Computed values

Calculations on Hg1 I6 Mg1 Np1 [P312, trigonal] with r2SCAN+rVV10 yield a calculated least direct gap of 0.55 eV and a calculated band gap with spin-orbit coupling of 0.46 eV.